First-principles data

[r²SCAN+rVV10] HCOOH adsorbed on bare GaAs(110), coverage 0.74 per nm², intact: length of the shortest adsorbate-to-surface O-Ga bond = 2.06 Å, largest Δd(C-O) on adsorption = -0.042 Å, largest Δd(O-H) on adsorption = 0.027 Å, largest Δd(C-H) on adsorption = -0.005 Å